DFT results

wurtzite GaN in P63mc, Be on Ga's site next to Zn on Ga's site, charge -1, spin 1/2, about C1 symmetry, nucleus: Ga with 4 N at 1.93 to 1.96 Å, 1.96 Å from the atom with the most spin
functional: PBEsol on HSE06 geometries
remark: the isotropic part lacks core polarization
gallium-69 contact hyperfine constant: -67.6 MHz
axial hyperfine coupling constant b of ⁶⁹Ga (with A∥ = a + 2b): 2.42 MHz